DFT results

r²SCAN gives AuInSe2 in P-42_1m a ⟨ε∞⟩ of 7.50, an orientationally averaged static dielectric constant ε(0) of 11.2, an average polar optical phonon energy ħω_po of 14 meV and an average phonon energy ⟨ħω⟩ of 15 meV.

r²SCAN+U gives MnSiO3 clinopyroxene (T = 600 K) a lattice contribution to the thermal conductivity of 2.4 W/m·K, a κL (isotopically pure) of 2.4 W/m·K, a phonon thermal conductivity κph in grains of size 100 nm of 2.1 W/m·K, a lattice contribution to the thermal diffusivity of 0.74 mm²/s, a volumetric heat capacity at constant volume of 3.18 MJ/(m³ K) and a heat-capacity-weighted anharmonic phonon linewidth as a percentage of frequency of 5.1.

HSE06 + spin-orbit coupling predicts that conduction-band electrons in In2Te5 in I4/m has a maximum power factor per unit relaxation time (PF/τ) for Seebeck magnitudes ≥ 100 μV/K at 300 K of 18 ×10¹⁰ W/(m K² s).

r²SCAN+U and HSE06 predicts that Y2MnF8 in C2/m has a static k value of 12.6.

r²SCAN and r²SCAN+rVV10 gives ZnCl2 in I-42d an ordinary refractive index of 1.720 and a refractive index for polarisation parallel to the c-axis of 1.753. In experiments on it, the refractive index is 1.687 (α, at 589 nm, in the basal plane) and the refractive index is 1.713 (α, at 589 nm, along c).

r²SCAN predicts that BaCu(TeO3)2 in C2/c (T = 600 K) has a lattice contribution to the thermal conductivity of 1.1 W/m·K, a κL (isotopically pure) of 1.1 W/m·K, a phonon thermal conductivity κph in grains of size 100 nm of 0.97 W/m·K, a lattice contribution to the thermal diffusivity of 0.49 mm²/s, a volumetric heat capacity at constant volume of 2.17 MJ/(m³ K) and a heat-capacity-weighted anharmonic phonon linewidth as a percentage of frequency of 7.0.

r²SCAN and r²SCAN+rVV10 gives Sr2AlGeAs in P21/m a static k value of 20.1.

r²SCAN + spin-orbit coupling gives Ag3NSeO3 in R3c (remark: The undoped crystal's own electrons and holes change the coefficient by 10 μV/K or more up to 10¹⁹ per cm³ at 900 K, and the second set's often at heavier doping and lower temperature too. Those values, of which some even have their sign reversed, hang on the gap, and on giving electrons and holes the same relaxation time. r2SCAN usually makes a gap too narrow. HSE06 gives these bands a gap of 1.84 eV) an intrinsic a-axis thermopower at 600 K of -623 μV K⁻¹, an intrinsic a-axis thermopower at 900 K of -446 μV K⁻¹, a c-axis Seebeck coefficient αc (undoped, T = 600 K) of -455 μV K⁻¹ and a c-axis Seebeck coefficient αc (undoped, T = 900 K) of -347 μV K⁻¹.

HSE06 + spin-orbit coupling predicts that TiIrZnAl in F-43m has an intrinsic carrier concentration ni at T = 600 K of 3.1e+17 cm^-3 and an intrinsic carrier concentration ni at T = 900 K of 6.2e+18 cm^-3.

r²SCAN gives CaIn in Pm-3m an averaged Ca self-IFC of 59 N/m and an averaged In self-IFC of 45 N/m.

r²SCAN predicts that AgNO2 in Imm2 has a powder SHG coefficient of 12.8 pm/V, a largest nonlinear optical coefficient d with fundamental and second harmonic polarised in the same direction of 21.7 pm/V and a Miller's delta of 0.410 pm/V.

r²SCAN+rVV10 gives BaCaTe2 in R-3m a root-mean-square displacement of Ba along one axis at 298 K of 0.110 angstrom, a root-mean-square displacement of Ca along one axis at 298 K of 0.115 angstrom and a root-mean-square displacement of Te along one axis at 298 K of 0.107 angstrom.